r2SCAN + spin-orbit coupling run on SbTeI (space group C2/m) (remark: The undoped crystal's own electrons and holes change the coefficient by 10 μV/K or more up to 10¹⁹ per cm³ at 900 K, and the second set's often at heavier doping and lower temperature too. Those values hang on the gap, and on giving electrons and holes the same relaxation time. r2SCAN usually makes a gap too narrow. HSE06 gives these bands a gap of 1.04 eV) finished: 600 K conductivity-to-relaxation-time ratio (undoped) = 0.0027 ×10¹⁸ per Ω m s, 900 K conductivity-to-relaxation-time ratio (undoped) = 0.065 ×10¹⁸ per Ω m s
HSE06 + spin-orbit coupling run on ZnAs2 (space group P2_1/c) finished: relaxation-time-normalized electrical conductivity of the undoped crystal along its most conductive axis at 600 K = 0.0012 ×10¹⁸ per Ω m s, relaxation-time-normalized electrical conductivity of the undoped crystal along its most conductive axis at 900 K = 0.046 ×10¹⁸ per Ω m s, electrical conductivity divided by relaxation time (undoped, second-best conducting axis, 600 K) = 0.00040 ×10¹⁸ per Ω m s, electrical conductivity divided by relaxation time (undoped, second-best conducting axis, 900 K) = 0.012 ×10¹⁸ per Ω m s, lowest principal conductivity over scattering time at 600 K without doping = 0.00025 ×10¹⁸ per Ω m s, lowest principal conductivity over scattering time at 900 K without doping = 0.0073 ×10¹⁸ per Ω m s
HSE06 + spin-orbit coupling run on CaBiO3 (space group R3) finished: 900 K conductivity-to-relaxation-time ratio (undoped) = 0.00067 ×10¹⁸ per Ω m s
r2SCAN + spin-orbit coupling run on Ga2Te5 (space group Cc) (remark: The undoped crystal's own electrons and holes change the coefficient by 10 μV/K or more up to 10¹⁹ per cm³ at 900 K, and the second set's often at heavier doping and lower temperature too. Those values hang on the gap, and on giving electrons and holes the same relaxation time. r2SCAN usually makes a gap too narrow. HSE06 gives these bands a gap of 1.11 eV) finished: 600 K conductivity-to-relaxation-time ratio (undoped) = 0.0026 ×10¹⁸ per Ω m s, 900 K conductivity-to-relaxation-time ratio (undoped) = 0.076 ×10¹⁸ per Ω m s
HSE06 + spin-orbit coupling run on LiLaGe2 (space group Pnma) finished: a-axis electrical conductivity per relaxation time σ/τ of the undoped material at 300 K = 71 ×10¹⁸ per Ω m s, a-axis electrical conductivity per relaxation time σ/τ of the undoped material at 600 K = 69 ×10¹⁸ per Ω m s, a-axis electrical conductivity per relaxation time σ/τ of the undoped material at 900 K = 67 ×10¹⁸ per Ω m s, conductivity-to-relaxation-time ratio (undoped, b direction, 300 K) = 150 ×10¹⁸ per Ω m s, conductivity-to-relaxation-time ratio (undoped, b direction, 600 K) = 150 ×10¹⁸ per Ω m s, conductivity-to-relaxation-time ratio (undoped, b direction, 900 K) = 160 ×10¹⁸ per Ω m s
r2SCAN + spin-orbit coupling run on Ta3Ru5B2 (space group P4/mbm) (remark: The undoped crystal's own electrons and holes change the coefficient by 10 μV/K or more up to 10²¹ per cm³ at 300 K, up to 10²¹ at 600 K and up to 10²¹ at 900 K, and the second set's often at heavier doping and lower temperature too. Those values, of which some even have their sign reversed, hang on the overlap, and on giving electrons and holes the same relaxation time. r2SCAN can close a real gap. HSE06 gives these bands no gap) finished: 300 K conductivity-to-relaxation-time ratio (undoped) = 140 ×10¹⁸ per Ω m s, 600 K conductivity-to-relaxation-time ratio (undoped) = 140 ×10¹⁸ per Ω m s, 900 K conductivity-to-relaxation-time ratio (undoped) = 140 ×10¹⁸ per Ω m s
r2SCAN + spin-orbit coupling run on Rb2Se2 (space group P-62m) (remark: The undoped crystal's own electrons and holes change the coefficient by 10 μV/K or more up to 10¹⁹ per cm³ at 900 K, and the second set's often at heavier doping and lower temperature too. Those values hang on the gap, and on giving electrons and holes the same relaxation time. r2SCAN usually makes a gap too narrow. HSE06 gives these bands a gap of 1.74 eV) finished: 600 K conductivity-to-relaxation-time ratio (undoped) = 0.00028 ×10¹⁸ per Ω m s, 900 K conductivity-to-relaxation-time ratio (undoped) = 0.021 ×10¹⁸ per Ω m s
r2SCAN + spin-orbit coupling run on AgBO2 (space group I-42d) finished: a-axis electrical conductivity per relaxation time σ/τ of the undoped material at 900 K = 0.00057 ×10¹⁸ per Ω m s, intrinsic σ/τ along c at 900 K = 0.00049 ×10¹⁸ per Ω m s